Calculated properties

HSE06 predicts that the (010) surface of IrGeP (Pmn21) (10.8 Å film) has a surface energy γ of 2.37 J/m^2.
HSE06 predicts that GaAl₄AsSb₄(11-20) (R3m, #160) (6.4-Å-thick slab) (remark: doubtful: it includes the strain energy of another functional's geometry) has a surface energy γ of 0.63 J/m^2.
r2SCAN gives the (100) surface of Hf2RuSi2 (P4/mbm) (15.6 Å film) a surface energy γ of 2.44 J/m^2.
r²SCAN+SOC gives MoMn₂Ga(110) (Fm-3m, #225) (4.1-Å-thick slab) (remark: doubtful) a surface energy γ of 1.72 J/m^2.
PET-OMat-S (machine-learned potential) gives TiCo₂Al₂(11-20) (R3m, #160) (8.2-Å-thick slab) (remark: doubtful: the cells may differ in a second way, such as a distortion that only some of them made, so their differences needn't come from the stated change) a surface energy γ of 1.41 J/m^2.
SevenNet-l3i5 (machine-learned potential) gives perovskite sodium iron trifluoride(001) (8.1-Å-thick slab) a surface energy γ of 0.43 J/m^2.
HSE06 gives Mg₃La₄Y(110) (P4/mmm, #123) (8.2-Å-thick slab) (remark: doubtful: it includes the strain energy of another functional's geometry) a surface energy γ of 0.81 J/m^2.
r2SCAN predicts that Co₆GaAl₅(010) (Cmmm, #65) (6.0-Å-thick slab) has a surface energy γ of 2.46 J/m^2.
MS0 predicts that Ir₅RhAl₆(010) (Cmmm, #65) (12.7-Å-thick slab) (remark: doubtful: it includes the strain energy of another functional's geometry) has a surface energy γ of 2.19 J/m^2.
HISS gives Fe₃Al₂Si(10-10) (P6₃/mmc, #194) (12.4-Å-thick slab) (remark: doubtful: it includes the strain energy of another functional's geometry) a surface energy γ of 1.57 J/m^2.
r2SCAN gives CrGa₂Sb₂(010) (Ibam, #72) (5.8-Å-thick slab) a surface energy γ of 0.31 J/m^2.
r2SCAN predicts that YLuS₃(110) (Cmcm, #63) (7.1-Å-thick slab) has a surface energy γ of 1.03 J/m^2.
PBEsol gives γ-cuprous iodide(110) (F-43m, #216) (8.4-Å-thick slab) a surface energy γ of 0.16 J/m^2.
PBEsol predicts that beta-cobalt(110) (8.6-Å-thick slab) has a surface energy γ of 2.88 J/m^2. Experiment gives Co (Fm-3m) a mean surface energy of 2.282 J/m² (high temperature, near melting point).
MACE-MPA-0 (machine-learned potential) gives the (11-20) surface of RbTlZn2Sb2 (P-3m1) (9.0 Å film) a surface energy γ of 0.38 J/m^2.
HSE06 predicts that Ca₂SnTe₃(11-20) (P-3m1, #164) (8.9-Å-thick slab) has a surface energy γ of 0.44 J/m^2.
PBEsol gives MgIrP(010) (P2₁/c, #14) (7.7-Å-thick slab) a surface energy γ of 1.53 J/m^2.
TM predicts that ScAu₃(001) (Pmmn, #59) (14.9-Å-thick slab) has a surface energy γ of 1.42 J/m^2.
r²SCAN+D3(BJ)-ATM+SOC gives the (100) surface of BaCu2GaS4 (I-42m) (9.5 Å film) (remark: doubtful: it includes the strain energy of another functional's geometry) a surface energy γ of 0.51 J/m^2.
WC predicts that aluminum tetraoxycarbide(010) (Cmc2₁, #36) (8.6-Å-thick slab) (remark: doubtful: it includes the strain energy of another functional's geometry) has a surface energy γ of 2.55 J/m^2.
vdW-DF3-opt2 gives Ca₅ZnO₆(010) (C2/m, #12) (14.9-Å-thick slab) (remark: doubtful: it includes the strain energy of another functional's geometry) a surface energy γ of 1.59 J/m^2.
rev-vdW-DF2 predicts that YZrBi(100) (P4/nmm, #129) (10.8-Å-thick slab) (remark: doubtful: it includes the strain energy of another functional's geometry) has a surface energy γ of 1.38 J/m^2.
r2SCAN gives LaScNiP₂(10-10) (P6₃mc, #186) (6.9-Å-thick slab) a surface energy γ of 1.62 J/m^2.
r²SCAN+SOC predicts that the (11-20) surface of PtBi2Se (R-3m) (4.0 Å film) (remark: doubtful: it includes the strain energy of another functional's geometry) has a surface energy γ of 0.30 J/m^2.